DFT results

C54 TiSi₂ with Mn substituted on Si sites at the (113) twin boundary, area per solute 0.72 nm², axis convention a < b < c by RPBE (remark: not checked against measurements) → min E_seg vs. substitutional solute in bulk TiSi₂ (E_seg < 0: segregation favored) -2.04 eV